DFT-PBE predicts that La2FeAlO6 [P4/mmm] (at a pressure of 3 GPa) has an average volume per atom of 11.1 Å³/atom.